Simulation summary

We ran r2SCAN+rVV10 on HfAlTiOx glass (Hf:Al:Ti = 71:22:7) (remark: a learned potential made the glass) and found that its high-frequency dielectric constant is 4.14 and its ε(0) is 17.8.

When As–Se glass (8 at.% As and 92 at.% Se) is calculated with r2SCAN+rVV10 (remark: a learned potential made the glass), the high-frequency dielectric constant is 7.35 and the ε(0) is 9.20.